Computed values

Compound & Symmetry & Case & Functional & Remark & Result \\
\hline
SiH$_3$ on NiSi(111) (Ni/Si termination) precovered by 1-dimethylamino-2-propoxide at 1.9 per nm² & - & 1.54 nm² cell, dmap: 1-dimethylamino-2-propoxide & RPBE//rev-vdW-DF2 & the same calculation in rev-vdW-DF2 missed its lab check on clean surfaces; the layer has a lower arrangement that the search missed & E$_f$ (vs. SiH$_4$(g), H$_2$(g)) -0.18 eV \\
C on Si's site near the interface of Al2O3 on 4H-SiC(0001) & - & 3.4 Å into the 4H-SiC from interface 1, the Si face, (0001), of 4H-SiC against Al2O3, at a site bonded to 4 C, Fermi level at the VBM of 4H-SiC, against graphite and Si & HSE06 & one site in one model; not checked against measurements & ΔE$_f$, charge state +1 4.26 eV; ΔE$_f$, charge state 0 3.94 eV; ΔE$_f$, charge state -1 7.58 eV; ΔE$_f$, charge state -2 10.73 eV \\
adsorbed cyclic C(CHCH)CHCHCHCH on the RuAl(110) surface exposing both Al and Ru & - & - & optB88-vdW//rev-vdW-DF2 & the same calculation in rev-vdW-DF2 missed its lab check & E$_f$ (vs. CH$_4$(g), H$_2$(g)) 6.24 eV \\
a C vacancy near the interface of SiO2 on 4H-SiC(11-20) & - & 2.3 Å into the 4H-SiC from interface 1, at a site bonded to 4 Si, Fermi level at the VBM of 4H-SiC, against graphite & r²SCAN & one site in one model; involves a charge that breaks a bond of the interface's own; not checked against measurements & ΔE$_f$, charge state -1 4.79 eV; ΔE$_f$, charge state -2 7.52 eV \\
OsAl & Pm$\bar{3}$m & neutral vacancy on the Os sublattice & r²SCAN & not checked against measurements & E$_f$ (bulk Os reference) 1.46 eV \\
interstitial H near the interface of SiO2 on Si(001) (model 2) & - & 1.4 Å into the Si from interface 1, bonded to 2 Si at charge +1, bonded to 1 Si at charge -1, Fermi level at the VBM of Si, against H2 molecules & HISS & one site in one model; not checked against measurements & ΔE$_f$, charge state +1 -0.07 eV \\
SiH$_3$SiH$_2$(ad) on a Mo(321) slab preloaded with 1.8 acac ligands per nm² & - & 1.67 nm² cell, acac: acetylacetonate & RPBE//rev-vdW-DF2 & the same calculation in rev-vdW-DF2 missed its lab check on clean surfaces; an adsorbate has partly split; an adsorbed state may be short-lived; the layer has a lower arrangement that the search missed & E$_f$ (vs. SiH$_4$(g), H$_2$(g)) -1.04 eV \\
adsorbed CH$_2$CH on θ-CuAl$_2$(101) with mixed Al/Cu termination & - & - & optB88-vdW//rev-vdW-DF2 & the same calculation in rev-vdW-DF2 missed its lab check & E$_f$ (vs. CH$_4$(g), H$_2$(g)) 2.00 eV \\
HCO/Rh(100) & - & - & rev-vdW-DF2 & this method missed its lab check & formation energy (gas-phase references: CH$_4$, H$_2$O, H$_2$) 0.76 eV \\
SiH2CH3 adsorbed on Si-terminated tetragonal MoSi2(112) precovered with 3.6 (Cp) per nm² & - & cell cross-section 1.65 nm^2 & r2SCAN+rVV10//rev-vdW-DF2 & the same calculation in rev-vdW-DF2 missed its lab check on clean surfaces; the layer rearranges into a higher form than its reference, and a lower one may exist; the search may have missed a lower arrangement of the layer & formation energy (gas-phase references: CH$_4$, SiH$_4$, H$_2$) -0.01 eV \\
CH$_3$CH$_2$O(ads) on F-precovered Ru(0001) with an F areal density of 11.8 × 10^14 cm⁻² & - & cell cross-section 1.02 nm^2 & r2SCAN+rVV10//rev-vdW-DF2 & the same calculation in rev-vdW-DF2 missed its lab check on clean surfaces & formation energy (gas-phase references: CH$_4$, H$_2$O, H$_2$) 1.09 eV; change in adsorption energy relative to the clean surface (positive = weaker binding) 0.37 eV \\
As on In's site near the interface of HfO2 on In-terminated InAs(001) & - & 0.1 Å into the amorphous HfO2 from interface 2, the lower cation-terminated (001) face of InAs against HfO2, at a site bonded to 2 As + 3 O, Fermi level at the VBM of InAs, against grey As and tetragonal In & HISS & one site in one model; includes a wider rearrangement of the stack; a hybrid's energy for a metal is a doubtful reference; not checked against measurements & ΔE$_f$, charge state 0 0.69 eV \\
SiH2 adsorbed on Si-terminated Mo3Si(110) precovered with 5.9 O per nm² & - & 1.35 nm² cell & optB88-vdW//rev-vdW-DF2 & the same calculation in rev-vdW-DF2 missed its lab check on clean surfaces; the layer rearranges into a higher form than its reference, and a lower one may exist & E$_f$ (vs. SiH$_4$(g), H$_2$(g)) -0.67 eV; change in adsorption energy relative to the clean surface (positive = weaker binding) 0.19 eV \\
an As vacancy near the interface of HfO2 on Ga-terminated GaAs(001) & - & 4.7 Å into the GaAs from interface 1, the upper cation-terminated (001) face of GaAs against HfO2, at a site bonded to 4 Ga, Fermi level at the VBM of GaAs, against grey As & r²SCAN & one site in one model; the defect moves or rebonds away from this site; not checked against measurements & ΔE$_f$, charge state -3 5.56 eV \\
Cu(CH3) adsorbed on Al/Cu-terminated η2-CuAl(001) (axes b < c < a) & - & - & optB88-vdW//rev-vdW-DF2 & the same calculation in rev-vdW-DF2 missed its lab check & E$_f$ [reference phases: Cu(s), CH$_4$(g), H$_2$(g)] 0.41 eV \\
O interstitial at SiO$_2$/polar Al$_{0.25}$Ga$_{0.75}$N interfaces & - & 0.5 Å into the amorphous SiO2 from interface 2, the N face, (000-1), of Al0.25Ga0.75N against SiO2, bonded to 1 Ga + 1 Si at charge +2, bonded to 1 Ga + 1 Si at charge -2, Fermi level at the VBM of Al0.25Ga0.75N, against O2 molecules & HSE06 & one site in one model; includes a wider rearrangement of the stack; the defect moves or rebonds away from this site; not converged with the cell's size; not checked against measurements & ΔE$_f$, charge state +2 -1.29 eV \\